Computed values

formula & space group & method & atomic volume [Å^3/atom] \\
\hline
GaSn2Sb & I-42d & r²SCAN+rVV10 & 32 \\